{"compound": "O diffusion along the Σ9 (111)/(-1-15)[1-10] asymmetric tilt grain boundary in fcc Cu", "method": "r2SCAN", "remark": "this method missed its lab check", "energy of substitutional O relative to the lowest-energy O configuration there [eV]": 0.29, "excess energy of O on an interstitial site over the most favorable O configuration there [eV]": 0.00}
{"compound": "intergranular diffusion of O along the Σ9 (114)[1-10] symmetric tilt boundary in bcc Nb", "method": "PBEsol", "remark": "the same calculation in r2SCAN missed its lab check", "energy of substitutional O relative to the lowest-energy O configuration there [eV]": 0.37, "excess energy of O on an interstitial site over the most favorable O configuration there [eV]": 0.00}
{"compound": "O diffusion along the Σ7 (0001) twist grain boundary in hcp Ru", "method": "r2SCAN", "remark": "this method missed its lab check", "energy of substitutional O relative to the lowest-energy O configuration there [eV]": 0.60, "excess energy of O on an interstitial site over the most favorable O configuration there [eV]": 0.00}